{"formula": "orthorhombic cesium bismuth oxide (Cs₅BiO)", "sg": "Immm", "xc": "r²SCAN+rVV10", "volume [Å³ per atom]": 43.0}
{"formula": "SmPtSi", "sg": "I41md", "xc": "r²SCAN", "volume [Å³ per atom]": 20.8}
{"formula": "orthorhombic SrAu₂GeSe₄", "sg": "I222", "xc": "AMSET (on HSE06's bands)", "mobility of electrons in the photodiode [cm²/(V s)]": 24.4, "mobility of holes in the photodiode [cm²/(V s)]": 18.7}
{"formula": "RaAg2GeS4", "sg": "I222", "case": "(001) surface", "xc": "r²SCAN+rVV10", "surface energy [J/m²]": 0.48}
{"formula": "hexagonal Ti₄SiN₃", "sg": "P6₃/mmc", "xc": "r²SCAN", "density [g/cm³]": 4.99, "energy above competing phases [meV/atom]": 32, "cohesive energy [eV/atom]": 6.34, "states at Fermi level [per eV per atom]": 0.44}
{"formula": "monoclinic Zr₈O₂N₃", "sg": "C2/m", "xc": "r²SCAN", "volume [Å³ per atom]": 14.8}
{"formula": "orthorhombic intermetallic ZrCoBe", "sg": "Cmcm", "xc": "r²SCAN", "shear modulus [GPa]": 68, "Young's modulus [GPa]": 179}
{"formula": "Zn3Al2S6", "sg": "R3", "case": "temperature: 300, grain: 1", "xc": "Boltzmann equation in r²SCAN", "mean lattice thermal conductivity at 300 K by the Boltzmann equation in r2SCAN [W/(m K)]": 11.23, "lattice thermal conductivity in its worst direction at 300 K by the Boltzmann equation in r2SCAN [W/(m K)]": 10.64, "ratio of the best direction's lattice thermal conductivity to the worst's at 300 K by the Boltzmann equation in r2SCAN": 1.08, "mean width of the phonons, as a share of their frequency, at 300 K by the Boltzmann equation in r2SCAN [%]": 1.22, "share of the lattice thermal conductivity that is tunnelling between modes at 300 K by the Boltzmann equation in r2SCAN [%]": 1.11, "mean lattice thermal conductivity in grains of 1 nm at 300 K by the Boltzmann equation in r2SCAN [W/(m K)]": 0.493}
{"formula": "ilmenite-type CuVO₃", "sg": "R3̄", "xc": "phonons at Γ and the response to a field (r²SCAN)", "static permittivity, as AMSET was given it": 36.5, "polar phonon's effective energy [meV]": 53}
{"formula": "A15 Zr₃Au", "sg": "Pm3̄n", "xc": "r²SCAN", "ratio of the second-greatest to the greatest of the three principal plasma energies": 1, "share of sunlight that a flat surface absorbs [%]": 33, "transmittance of daylight through a film 10 nm thick [%]": 20, "plasmonic quality −ε1/ε2 at 633 nm": 0.64, "reflectance at 633 nm [%]": 71, "contrast of the reflectance between polarisations at 633 nm [points]": 0}
{"formula": "tetragonal lanthanum copper oxide (La₄Cu₂O)", "sg": "I4/mmm", "case": "(114)-oriented surface", "xc": "r²SCAN", "work function [eV]": 2.42}
{"formula": "rhombohedral lithium samarium telluride (LiSmTe₂)", "sg": "R3̄m", "xc": "r²SCAN+rVV10", "density [g/cm³]": 5.83, "energy above competing phases [meV/atom]": -15}
{"formula": "Cs5Te3", "sg": "I4/m", "xc": "HSE", "calculated least direct gap [eV]": 1.28}
{"formula": "monoclinic NaSbI₄", "sg": "C2/m", "xc": "Boltzmann equation in r²SCAN+rVV10", "share of the lattice thermal conductivity that is tunnelling between modes at 300 K by the Boltzmann equation in r2SCAN [%]": 14.60, "ratio of the best direction's lattice thermal conductivity to the worst's at 300 K by the Boltzmann equation in r2SCAN": 4.59, "lattice thermal conductivity in its worst direction at 300 K by the Boltzmann equation in r2SCAN [W/(m K)]": 0.33, "mean width of the phonons, as a share of their frequency, at 300 K by the Boltzmann equation in r2SCAN [%]": 7.68, "mean lattice thermal conductivity at 300 K by the Boltzmann equation in r2SCAN [W/(m K)]": 0.82}
{"formula": "trigonal cerium thorium sulfide (CeTh₂S₃)", "sg": "P3̄m1", "xc": "r²SCAN", "largest atomic moment [μB]": 0.97, "magnetisation [T]": 0.00, "size of the spin polarisation at Fermi level [%]": 0.00, "lead of parallel spins over the best other order [meV per magnetic atom]": -7}
{"formula": "TiVTc2", "sg": "Fm-3m", "case": "(110) surface", "xc": "r²SCAN", "surface energy [J/m²]": 2.91}